First-principles data

When triclinic C8H34Al2N6O16P4 (space group P-1, no. 2) is calculated with r2SCAN+rVV10, the B_0 is 36 GPa.

When rhombohedral Y8SbAs3Te4 (space group R-3m, no. 166) is calculated with r2SCAN+rVV10, the reflectivity for light of wavelength 450 nm is 31 %, the reflectivity for light of wavelength 550 nm is 26 %, the reflectivity for light of wavelength 633 nm is 24 % and the reflectivity for light of wavelength 650 nm is 23 %.

When hexagonal Cr3GaC2 (space group P6_3/mmc, no. 194) is calculated with r2SCAN, the optical dielectric constant (real part, 633 nm) is 3.7 and the Im(ε) at 633 nm is 17.

We ran r2SCAN on monoclinic Li3AgZr2S6 (space group C2/m, no. 12) and found that its cell volume per atom is 18.6 Å³/atom.

We ran r2SCAN+rVV10 on rhombohedral Na2AgAcCl6 (space group R3, no. 146) and found that its electron effective mass is 0.46 mₑ.

When rhombohedral La3N2 (space group R-3m, no. 166) is calculated with r2SCAN+rVV10, the optical dielectric constant (real part, 633 nm) is -0.59 and the Im(ε) at 633 nm is 6.4.

When monoclinic TbS2 (space group P2_1/c, no. 14) is calculated with r2SCAN, the electron effective mass is 0.38 mₑ.

When VMnCo2 (space group P4/mmm) is calculated with r2SCAN, the optical dielectric constant (real part, 633 nm) is 4.7 and the Im(ε) at 633 nm is 37.

We ran r2SCAN+SOC on orthorhombic NaBr3 (space group Pnma, no. 62) and found that its r2SCAN band gap with spin-orbit coupling is 2.33 eV.

We ran r2SCAN on tetragonal Ba4Pd2Pt (space group I-42d, no. 122) and found that its partial DOS of Ba 5d states at E_F per eV and Ba atom is 0.51, its partial DOS of Pd 4d states at E_F per eV and Pd atom is 0.050 and its partial DOS of Pt 5d states at E_F per eV and Pt atom is 0.059.

We ran r2SCAN+rVV10 on triclinic H2Te2S4 (space group P1, no. 1) and found that its computed direct gap E_g,dir with spin-orbit coupling included is 1.53 eV.

When tetragonal LaCuAl2Si (space group I4mm, no. 107) is calculated with r2SCAN, the cell volume per atom is 18.6 Å³/atom.

We ran r2SCAN on orthorhombic BaPt2Ge (space group Pnma, no. 62) and found that its width of the energy range where the principal components of Re ε differ in sign is 0.00 eV and its ⟨ε_2^inter⟩ (800–2500 nm) is 28.

When AgAl5 (space group P-3m1) is calculated with r2SCAN (remark: metallic, and in good metals electrons carry most of the heat), the electronic thermal conductivity LσT at 300 K (Wiedemann–Franz) is 130 W m⁻¹ K⁻¹, the B/G is 3.24, the longitudinal sound velocity is 5.72 km/s, the transverse sound velocity is 2.67 km/s, the v_m is 3.01 km/s, the Debye temperature T_D is 354 K and the minimum lattice thermal conductivity κ_min is 0.96 W m⁻¹ K⁻¹.

We ran r2SCAN on monoclinic Rh6IrCu (space group C2/m, no. 12) and found that its cell volume per atom is 13.6 Å³/atom.

We ran r2SCAN+rVV10 on C34H44 (space group P-1) and found that its average atomic basin volume of carbon from Bader analysis is 9.4 Å³ and its average atomic basin volume of hydrogen from Bader analysis is 6.9 Å³.

We ran r2SCAN on tetragonal SrMg4Au5 (space group P4/mmm, no. 123) and found that its single-crystal elastic constant C11 is 91.9 GPa, its single-crystal elastic constant C12 is 69.5 GPa, its single-crystal elastic constant C13 is 66.5 GPa, its single-crystal elastic constant C33 is 125 GPa, its single-crystal elastic constant C44 is 37.8 GPa and its single-crystal elastic constant C66 is 48.1 GPa.

We ran r2SCAN on Y5Pd2Ga (space group I4/mcm) and found that its NN Pd–Pd separation is 2.89 Å, its nearest-neighbour bond length d(Y–Pd) is 2.97 Å and its nearest-neighbour bond length d(Y–Ga) is 3.23 Å.

When triclinic C15H18N2O (space group P-1, no. 2) is calculated with r2SCAN+rVV10, the C 2p PDOS per atom integrated over occupied states is 2.8, the VBM-referenced center of mass of the occupied C 2p partial DOS is -5.35 eV, the H 1s PDOS per atom integrated over occupied states is 0.7, the VBM-referenced center of mass of the occupied H 1s partial DOS is -5.85 eV, the O 2p PDOS per atom integrated over occupied states is 4.2 and the VBM-referenced center of mass of the occupied O 2p partial DOS is -5.05 eV.

When monoclinic ErPN2 (space group P2_1/m, no. 11) is calculated with r2SCAN, the V_zz at the P nucleus is 3.02 ×10²¹ V/m² and the quadrupole asymmetry parameter for phosphorus is 0.93.

When Ba2Au6ZnSn (space group C2/m) is calculated with r2SCAN, the Ba 5p PDOS per atom integrated over occupied states is 6.0, the centre of gravity of the occupied Ba 5p states with respect to the Fermi energy is -14.13 eV, the Au 5d PDOS per atom integrated over occupied states is 9.8, the centre of gravity of the occupied Au 5d states with respect to the Fermi energy is -4.54 eV, the Zn 3d PDOS per atom integrated over occupied states is 10 and the centre of gravity of the occupied Zn 3d states with respect to the Fermi energy is -7.56 eV.

When tetragonal V2Ir9Zn (space group P4/mmm, no. 123) is calculated with r2SCAN, the N(E_F) including spin-orbit coupling is 0.76 per eV per atom and the cohesive energy including spin-orbit coupling is 6.06 eV per atom.

We ran r2SCAN+rVV10 on BaSrPtZn (space group R3m) and found that its spectral position of the reflectivity minimum is 410 nm and its reflectance at the dip minimum is 26 %.

We ran r2SCAN+rVV10 on orthorhombic Ca2LaCuSe4 (space group Cmcm, no. 63) and found that its VBM-referenced center of mass of the occupied Se 4p partial DOS is -2.54 eV.